Simulation summary

| Compound | Space group | Theory | Result |
|---|---|---|---|
| Li5SbS | R3m | r²SCAN | density ρ 2.56 g/cm3; ΔE vs. competing phases 111 meV atom⁻¹; cohesive energy E_c 2.87 eV per atom |
| Ag2S4O13 | C2 | r²SCAN+rVV10 | ΔE_f -1.09 eV per atom |